{"compound": "HgS2", "space_group": "Pa-3", "method": "PBE", "remark": "doubtful: the cell is unstable against strain in DFT", "elastic constant C11 [GPa]": 36.33, "elastic constant C12 [GPa]": 45.78, "elastic constant C44 [GPa]": 15.46}